First-principles data

[r²SCAN+rVV10] Co_3 cluster on 1L-MoSe2, lowest heaped or upright form: smallest Co-Co separation within the cluster = 2.20 Å, minimum distance to surface Se atoms = 2.25 Å, Bader net charge on the supported cluster (positive = electron-deficient) = 0.54 e, net Hirshfeld spin moment of the cluster = 5.3 μB, cluster–support adhesion energy, E_adh (gas-phase cluster fixed in the adsorbed geometry as reference, positive for binding) = 2.92 eV
[r²SCAN+rVV10] m-HfO2(-111)-supported Co_5 cluster (bare support), lowest heaped or upright form: smallest Co-Co separation within the cluster = 2.19 Å, minimum distance to surface O atoms = 1.93 Å, Bader net charge on the supported cluster (positive = electron-deficient) = 0.50 e, net Hirshfeld spin moment of the cluster = 10.8 μB, cluster–support adhesion energy, E_adh (gas-phase cluster fixed in the adsorbed geometry as reference, positive for binding) = 6.35 eV
[r²SCAN+rVV10] a 6-atom Co cluster on bare ZrN(100), lowest heaped or upright form: smallest Co-Co separation within the cluster = 2.24 Å, minimum distance to surface N atoms = 1.91 Å, Bader net charge on the supported cluster (positive = electron-deficient) = -1.02 e, net Hirshfeld spin moment of the cluster = 10.8 μB, cluster–support adhesion energy, E_adh (gas-phase cluster fixed in the adsorbed geometry as reference, positive for binding) = 10.09 eV
[r²SCAN+rVV10] a 5-atom Co cluster on Ta(110), lowest heaped or upright form: smallest Co-Co separation within the cluster = 2.31 Å, minimum distance to surface Ta atoms = 2.44 Å, Bader net charge on the supported cluster (positive = electron-deficient) = -1.76 e, net Hirshfeld spin moment of the cluster = 8.5 μB, cluster–support adhesion energy, E_adh (gas-phase cluster fixed in the adsorbed geometry as reference, positive for binding) = 12.74 eV
[r²SCAN+rVV10] Co_6 on clean TiN(100), lowest flat-lying form: smallest Co-Co separation within the cluster = 2.34 Å, minimum distance to surface N atoms = 1.90 Å, Bader net charge on the supported cluster (positive = electron-deficient) = -0.07 e, net Hirshfeld spin moment of the cluster = 10.6 μB, cluster–support adhesion energy, E_adh (gas-phase cluster fixed in the adsorbed geometry as reference, positive for binding) = 9.58 eV
[PBEsol] cluster of 4 Co atoms on Rh(111), lowest flat-lying form: smallest Co-Co separation within the cluster = 2.34 Å, minimum distance to surface Rh atoms = 2.39 Å, Bader net charge on the supported cluster (positive = electron-deficient) = 0.76 e, net Hirshfeld spin moment of the cluster = 8.1 μB, cluster–support adhesion energy, E_adh (gas-phase cluster fixed in the adsorbed geometry as reference, positive for binding) = 10.53 eV
[r²SCAN+rVV10] 3-atom Co cluster on bare NiSi(010), in the setting Pnma, whose b is the shortest axis, lowest form found, including any reaction with the surface (remark: may include a change of the surface itself; it reacts with the surface, and a lower structure may well be missing; the thin slab distorts; the surface is metastable, as it has a lower form): smallest Co-Co separation within the cluster = 2.61 Å, minimum distance to surface Si atoms = 2.23 Å, Bader net charge on the supported cluster (positive = electron-deficient) = -0.41 e, net Hirshfeld spin moment of the cluster = 3.7 μB, cluster–support adhesion energy, E_adh (gas-phase cluster fixed in the adsorbed geometry as reference, positive for binding) = 12.73 eV
[r²SCAN+rVV10] Co_3/Si(100)-p(2×2), clean, asymmetric dimers, lowest heaped or upright form (remark: an atom lies within the surface): smallest Co-Co separation within the cluster = 2.38 Å, minimum distance to surface Si atoms = 2.20 Å, net Hirshfeld spin moment of the cluster = 2.8 μB, cluster–support adhesion energy, E_adh (gas-phase cluster fixed in the adsorbed geometry as reference, positive for binding) = 8.23 eV